PBEsol, with HSE06's band energies run on delafossite AgAlO2 [R-3m, no. 166], carriers: holes finished: size of the Seebeck coefficient with 10¹⁸ holes per cm³, by that model = 710 μV/K, holes' density-of-states mass on HSE06's bands = 8.93 mₑ